clean mixed-dimer InP(001)-(2×4) surface, neutral Se atom on P's site, 2.77 nm² cell
functional: r²SCAN+rVV10
remark: the reference's carrier lies at the surface, so it depends on that one's depth
Bader charge of the Se atom (in the top atomic layer): -0.82 e
Bader charge of the Se atom (in the third atomic layer): -0.92 e
Bader charge of the Se atom (in the fifth atomic layer): -0.88 e
Bader charge of the Se atom (in the seventh atomic layer): -0.88 e